| Crystal | Space group | Method | CIELAB lightness | CIELAB a* | Color parameter b* | Colour coordinate C* (CIELAB) |
|---|---|---|---|---|---|---|
| BiGa<sub>4</sub>Ag | C2/m, #12 | r2SCAN meta-GGA | 89 | 0.00 | 0.00 | 0.00 |
| La<sub>4</sub>P<sub>2</sub>Te | R-3m, #166 | r2SCAN+rVV10 | 57 | -1 | -7 | 7 |
| InPtDy | P-62m, #189 | r2SCAN meta-GGA | 76 | -1 | -1 | 2 |
| Pt<sub>2</sub>MgLa | R-3m, #166 | r2SCAN meta-GGA | 77 | 7 | -1 | 7 |
| AuSrGe | Pmmm, #47 | r2SCAN meta-GGA | 76 | -8 | 12 | 14 |
| AlAu<sub>3</sub>Mg<sub>2</sub>La<sub>3</sub> | Amm2, #38 | r2SCAN meta-GGA | 82 | -1 | 6 | 6 |
| V<sub>2</sub>TiC<sub>3</sub> | C2/m, #12 | r2SCAN meta-GGA | 75 | 0.00 | -4 | 4 |
| GaPd<sub>8</sub>Ca<sub>3</sub> | R3m, #160 | r2SCAN meta-GGA | 80 | 1 | 2 | 2 |
| Zn<sub>4</sub>Rh<sub>4</sub>Sr<sub>3</sub> | I-43m, #217 | r2SCAN meta-GGA | 80 | 3 | 4 | 5 |
| InY<sub>2</sub> | P6<sub>3</sub>/mmc, #194 | r2SCAN meta-GGA | 73 | 3 | 4 | 5 |
| Bi<sub>3</sub>Ag<sub>2</sub>Sr<sub>3</sub> | Cmcm, #63 | r2SCAN+rVV10 | 71 | 1 | -6 | 6 |
| Y<sub>6</sub>C<sub>2</sub>NSe<sub>3</sub> | C2/m, #12 | r2SCAN meta-GGA | 61 | -2 | 3 | 4 |
| CoBiSb | Pmn21 | r2SCAN meta-GGA | 79 | 2 | -3 | 3 |
| La2Pd5Zn | I4mm | r2SCAN meta-GGA | 74 | 2 | 6 | 6 |
| AlAgY | C2/m, #12 | r2SCAN meta-GGA | 77 | 0.00 | 9 | 9 |
| Sc<sub>3</sub>Ge<sub>7</sub> | Cmmm, #65 | r2SCAN meta-GGA | 84 | 3 | 0.00 | 3 |
| HgRbTe | Imm2, #44 | r2SCAN+rVV10 | 60 | 3 | 1 | 4 |
| GaCu<sub>4</sub>Ca | P-6m2, #187 | r2SCAN meta-GGA | 83 | 3 | 9 | 10 |
| Zr<sub>2</sub>P<sub>3</sub>S | P4mm, #99 | r2SCAN meta-GGA | 78 | -2 | 4 | 4 |
| GaNi<sub>2</sub>Y<sub>6</sub> | Immm, #71 | r2SCAN meta-GGA | 78 | 2 | 4 | 4 |
| aurostibite (gold diantimonide) | - | r2SCAN meta-GGA | 83 | 1 | -2 | 2 |
| ZnPt<sub>8</sub>La<sub>3</sub> | R3m, #160 | r2SCAN meta-GGA | 77 | -2 | -2 | 3 |
| Zn<sub>3</sub>RhMg<sub>2</sub> | R-3m, #166 | r2SCAN meta-GGA | 78 | 1 | 1 | 2 |
| ZnMo<sub>4</sub>GeC<sub>2</sub> | P-6m2, #187 | r2SCAN meta-GGA | 78 | 0.00 | 2 | 2 |